First-principles data

amorphous InGaZnO4 of low density (5.24 g/cm³), Zn atom (bonded to 4 O; 2.14 Å from the defect) at an O vacancy (charge 0; the missing O was bonded to 2 In and 2 Zn; nearest metals In at 1.7 Å, Zn at 1.9 Å, In at 2.1 Å, Zn at 2.1 Å and Ga at 3.4 Å) | r2SCAN (remark: not checked against measurements; a learned potential made the glass; with the core hole its sign may differ) | initial-state Zn 1s core-level binding energy shift relative to the Zn average in the defect-free film: 0.34 eV | defect-induced initial-state shift in the Zn 1s binding energy of the same atom: 0.41 eV